DFT results

r2SCAN ΔSCF on r2SCAN+rVV10 geometries predicts that a surface Ti atom (bonded to 5 N and H, and to B of the adsorbate; 0.1 Å below the adsorbate-free surface's top heavy atom) beside the adsorbed product of the step BH3 → BH2* + H* on bare (100) face of TiN (at a coverage of 0.86/nm²) (remark: its lab check passed, but had no case like this; the product may have lower forms) has a Ti 2p3/2 chemical shift referenced to the substrate's own Ti 2p3/2 line of 0.14 eV, an initial-state Ti 2p3/2 chemical shift referenced to the substrate signal of 0.26 eV and a final-state contribution to the Ti 2p3/2 core-level shift relative to the substrate peak of -0.12 eV. HSE06 ΔSCF on r2SCAN+rVV10 geometries gives a surface Ti atom (bonded to 5 O, and to N of the adsorbate; 1.5 Å below the adsorbate-free surface's top heavy atom; one of 2 alike) beside the adsorbed product of the step O-H* + Zr(NMe2)4 → O-Zr(NMe2)3* + HNMe2 on hydroxylated anatase TiO2(001), with 4.7 terminal OH per nm² (coverage 0.78 per nm²) (remark: its lab check passed, but had no case like this; the real surface's full reconstruction is left out; the product may have lower forms; less sure, as electrons probably drifted into a level that the hole pulls down; less sure for a transition metal in a compound) a Ti 2p3/2 chemical shift referenced to the substrate's own Ti 2p3/2 line of -0.43 eV. r2SCAN ΔSCF on r2SCAN+rVV10 geometries predicts that a surface Ti atom (bonded to H and 8 Si; 0.1 Å below the adsorbate-free surface's top heavy atom) beside intact adsorbed W(NtBu)2(NMe2)2 on bare C54-TiSi2(001) (coverage 0.64 per nm²) (remark: its lab check passed, but had no case like this; the thin slab distorts; the surface is metastable, as it has a lower form; partly dissociated, with a bond stretched by over 18%; a bond of the surface opens) has a Ti 2p3/2 chemical shift referenced to the substrate's own Ti 2p3/2 line of 0.23 eV, an initial-state Ti 2p3/2 chemical shift referenced to the substrate signal of 0.51 eV and a final-state contribution to the Ti 2p3/2 core-level shift relative to the substrate peak of -0.28 eV.